Calculated properties

Q: What does HSE06 give for Zn2Cd2STe3 [R3m]?
A: The elastic tensor component C33 is 88.84 GPa, the elastic tensor component C44 is 16.91 GPa, the Poisson's ratio (Voigt–Reuss–Hill average) is 0.332, the longitudinal sound speed in the polycrystalline material is 3.559 km/s, the S-wave velocity of the polycrystalline material is 1.785 km/s and the θD from elastic constants is 192.5 K.

Task: estimate the r2SCAN result for barium ruthenate [P63mc] ((10-10) plane strained biaxially by -3%).
Answer: c lattice constant 4.923 Å, theoretical density 6.819 g/cm³, mean nearest-neighbor separation 2.150 Å, smallest first-neighbour distance of oxygen 1.984 Å, longest center-to-vertex distance in the O coordination polyhedron 2.004 Å and out-of-plane strain normal to (10-10) 1.901 %

Task: estimate the HSE03 result for MnIn2S2Se2 [C2] (spins up-up-down).
Answer: net magnetic moment μ 0.2 μB per atom

Task: estimate the WC result for GaMnO3 [P63/mmc].
Answer: N(E) within ~0.2 eV of EF 0.259 states/eV per atom, spin polarization near the Fermi level 100 % and largest atomic spin magnetic moment 3.709 Bohr magnetons